Simulation summary

We ran RPBE ΔSCF on r2SCAN+rVV10 geometries on a surface Ir atom (bonded to 9 Ir, and to N of the adsorbate; 0.2 Å above the adsorbate-free surface's top heavy atom; one of 3 alike) beside intact adsorbed HfCp(NMe2)3 on clean Ir(111) surface (adsorbed at a surface density of 0.98 × 10¹⁴ per cm²) (remark: its lab check passed, but had no case like this) and found that its EB(Ir 4f7/2) (EF = 0, calibrated to one experimental line) is 60.62 eV and its ΔEB(Ir 4f7/2) relative to the substrate line is -0.19 eV.